MgPb2ZnTe4 (Pmm2) / vdW-DF3-opt2 / calculated band gap Eg 0.5 eV
Be2HgZn2Se5 (R3m), +0.75% strain applied along the [11-20] axis / PBEsol / average volume per atom 21 Å^3/atom
Zr2Ru3IrSi2Ge (Amm2) / PET-OMat-S (machine-learned potential) / GH 79.37 GPa / polycrystalline Young's modulus (Hill) 210.7 GPa / VRH Poisson's ratio 0.327 / longitudinal sound speed in the polycrystalline material 5.668 km/s / vt (polycrystal) 2.872 km/s / elastic Debye temperature θD 384.7 K
Ni2AuSn (F-43m), at the lattice parameters of Ni2CuSn / PBEsol / net magnetic moment μ 0.0 μB per atom